orthorhombic CsHg2InSe4 [I222, No. 23]
functional: DFT-r2SCAN
formation energy: -0.71 eV atom⁻¹

rhombohedral vanadium diselenide [R3m, No. 160], two-dimensional crystal, 3 layers thick
functional: r2SCAN+D3(BJ)
energy of cleavage: 0.46 J/m^2